Ti4NbMo3Fe4 in P2/m, at 16 GPa | DFT-r2SCAN | density of states within about 0.4 eV of the Fermi level 0.902 states/eV per atom
Pt6Mn5Fe in C2/m | BEEF-vdW | density of states within about 0.4 eV of the Fermi level 1.026 states/eV per atom | spin polarisation near the Fermi level -5.01 % | largest spin moment on one atom 3.545 μB
orthorhombic TiCoSi in Pnma, no. 62, +2% [100] uniaxial strain, lateral dimensions fixed | DFT-r2SCAN | density of states within about 0.4 eV of the Fermi level 0.706 states/eV per atom | energy relative to the unstrained cell 4.332 meV/atom | uniaxial stress, positive in tension 5.935 GPa
orthorhombic Ru$_{5}$CuAl$_{6}$ in Cmmm, no. 65 | rev-vdW-DF2 | density of states within about 0.4 eV of the Fermi level 0.569 states/eV per atom
tetragonal CoPt$_{2}$Pd$_{5}$ in I4/mmm, no. 139, non-spin-polarized | WC | density of states within about 0.4 eV of the Fermi level 1.909 states/eV per atom
monoclinic CaCuAuSn$_{2}$ in P2/c, no. 13 | r²SCAN+D3(BJ) | density of states within about 0.4 eV of the Fermi level 0.367 states/eV per atom
orthorhombic Fe$_{6}$Al$_{2}$SnPb$_{3}$ in Imm2, no. 44, under 9 GPa | HSEsol | density of states within about 0.4 eV of the Fermi level 0.329 states/eV per atom | spin polarisation near the Fermi level -7.36 % | largest spin moment on one atom 2.735 μB
tetragonal Cu$_{2}$PdAuSn$_{2}$ in P4/nmm, no. 129 | DFT-r2SCAN | density of states within about 0.4 eV of the Fermi level 0.322 states/eV per atom
RhSn2 in Cmce, +2% biaxial strain in the (010) plane | DFT (LDA) | density of states within about 0.4 eV of the Fermi level 0.395 states/eV per atom
tetragonal Co$_{2}$NiGa in P4/mmm, no. 123, ↑↓↑↓ spin order | TM | density of states within about 0.4 eV of the Fermi level 1.262 states/eV per atom | largest spin moment on one atom 1.219 μB | energy relative to the parallel start 126.4 meV per Co atom
tetragonal VSnO$_{4}$ in I4$_{1}$md, no. 109, collinear uudd ordering | optPBE-vdW | density of states within about 0.4 eV of the Fermi level 0.376 states/eV per atom | largest spin moment on one atom 0.921 μB | energy relative to the parallel start 32.42 meV per V atom
orthorhombic Nb$_{2}$Co$_{2}$GeTi in Pmc2$_{1}$, no. 26 | SG4 (remark: doubtful: the average over energy may be far from the value at the Fermi level itself, and can even change the other way) | density of states within about 0.4 eV of the Fermi level 0.831 states/eV per atom
tetragonal Rb$_{2}$CrCl$_{2}$Br$_{2}$ in I4/mmm, no. 139, FM spin arrangement | PBEsol+U+SOC | density of states within about 0.4 eV of the Fermi level 0.122 states/eV per atom | largest spin moment on one atom 3.887 μB | largest orbital moment on one atom, in size 0.008 μB
MnFeSn in Pnma | vdW-DF | density of states within about 0.4 eV of the Fermi level 0.791 states/eV per atom | spin polarisation near the Fermi level -39.53 % | largest spin moment on one atom 3.341 μB
D024 TiNi$_{3}$ | DFT-HSE06 | density of states within about 0.4 eV of the Fermi level 0.137 states/eV per atom
orthorhombic Ti$_{3}$WAlCo in Amm2, no. 38 | DFT-PBEsol | density of states within about 0.4 eV of the Fermi level 0.828 states/eV per atom | spin polarisation near the Fermi level 3.85 % | largest spin moment on one atom 0.630 μB
orthorhombic Fe$_{14}$AlSn in Cmmm, no. 65, ε$_{biax}$ = +1% in the (010) plane | DFT-r2SCAN | density of states within about 0.4 eV of the Fermi level 0.651 states/eV per atom | spin polarisation near the Fermi level -48.59 % | largest spin moment on one atom 2.921 μB | energy relative to the unstrained cell 2.123 meV/atom | mean in-plane stress, positive in tension 2.691 GPa
trigonal Sn$_{3}$Sb$_{2}$Se$_{6}$ in P$\bar{3}$1m, no. 162, [11$\bar{2}$0]–[0001] shear strain: +0.75% | DFT-HSE06 | density of states within about 0.4 eV of the Fermi level 0.096 states/eV per atom
orthorhombic Sc$_{3}$Hf$_{2}$TiIr$_{6}$ in Cmmm, no. 65 | BEEF-vdW | density of states within about 0.4 eV of the Fermi level 0.664 states/eV per atom
monoclinic Sn$_{6}$Se$_{5}$ in C2/m, no. 12 | DFT-r2SCAN | density of states within about 0.4 eV of the Fermi level 0.333 states/eV per atom
FeCo4Ni8 in C2/m, at 6 GPa | BEEF-vdW | density of states within about 0.4 eV of the Fermi level 1.077 states/eV per atom | spin polarisation near the Fermi level -66.39 % | largest spin moment on one atom 2.617 μB
tetragonal Sc$_{8}$Fe$_{2}$InGa$_{5}$ in I4/mmm, no. 139 | DFT-HSE06 | density of states within about 0.4 eV of the Fermi level 0.276 states/eV per atom
trigonal ordered Sc$_{4.5}$Al$_{1.5}$N in P$\bar{3}$m1, no. 164, under 16 GPa | DFT-PBEsol (remark: doubtful: the average over energy may be far from the value at the Fermi level itself, and can even change the other way) | density of states within about 0.4 eV of the Fermi level 0.650 states/eV per atom
VPt2SSe5 in P3m1, spins ferromagnetic | mBEEF | density of states within about 0.4 eV of the Fermi level 0.330 states/eV per atom | spin polarisation near the Fermi level 56.40 % | largest spin moment on one atom 1.827 μB
BaSrMg2Ag2 in Cmcm | MVS | density of states within about 0.4 eV of the Fermi level 0.645 states/eV per atom
orthorhombic Sr$_{4}$In$_{2}$Ag$_{6}$Sn$_{3}$Ge$_{5}$ in Fmm2, no. 42 | DFT-HSE06 | density of states within about 0.4 eV of the Fermi level 0.222 states/eV per atom
Mg3IrO6 in R-3 | OFR2 | density of states within about 0.4 eV of the Fermi level 0.621 states/eV per atom
orthorhombic Mn$_{2}$Ir$_{5}$Rh$_{5}$ in Pmmm, no. 47, [010]–[100] shear strain: +4.5% | DFT-PBEsol | density of states within about 0.4 eV of the Fermi level 1.042 states/eV per atom | spin polarisation near the Fermi level 21.91 % | largest spin moment on one atom 2.552 μB | energy relative to the unstrained cell 20.17 meV/atom | shear stress 10.51 GPa
La4BiSe2S in Fmmm | vdW-DF2 | density of states within about 0.4 eV of the Fermi level 0.656 states/eV per atom
monoclinic Zr$_{4}$Ni$_{4}$Si$_{3}$Ge in Pm, no. 6 | DFT-HSE06 | density of states within about 0.4 eV of the Fermi level 0.219 states/eV per atom
tetragonal Ba$_{6}$Bi$_{3}$N$_{2}$ in I4/mmm, no. 139, +1% axial strain in the [110] direction | DFT-r2SCAN | density of states within about 0.4 eV of the Fermi level 1.197 states/eV per atom | energy relative to the unstrained cell 0.587 meV/atom | uniaxial stress, positive in tension 0.396 GPa
ZrRhGa in Pnma | OFR2 | density of states within about 0.4 eV of the Fermi level 0.579 states/eV per atom | energy relative to the P-62m structure 30.30 meV/atom